Computed values

Within r²SCAN+rVV10, In3TeSeS (Cm) is found to have a hole conductivity effective mass (directional harmonic mean) of 0.235 m_e. Within PET-MAD-S 1.6 (machine-learned potential), Sr2CaTi2O7 (I4mm) (+2.25% (100) biaxial strain) is found to have an elastic strain energy of 12.00 meV/atom and a ⟨σ∥⟩ (tension positive) of 6.476 GPa.